surface reaction RuO3_ads → RuO2_ads + O_ads on Ru(0001) with 7.9 × 10¹⁴ cm⁻² of preadsorbed CO, 1.02 nm² cell by harmonic transition-state theory on rev-vdW-DF2 (remark: this method missed its lab check on clean surfaces' barriers) → log10 of the forward rate coefficient in s⁻¹ at 200 °C 13.0, log10 of the forward rate coefficient in s⁻¹ at 300 °C 13.1, log10 of the forward rate coefficient in s⁻¹ at 400 °C 13.1, log10(k_rev/s⁻¹) at 300 °C, per site at unit coverages 4.5